{"compound": "Mn2(CO3)3", "space_group": "P-1", "method": "r2SCAN+U", "C–O nearest-neighbor distance [Å]": 1.24, "Mn–O nearest-neighbor distance [Å]": 1.87}
{"compound": "La3Fe2Si2N3", "space_group": "I4/mmm", "method": "r²SCAN", "net magnetization [T]": 0.28, "DOS spin polarization at EF [%]": 65}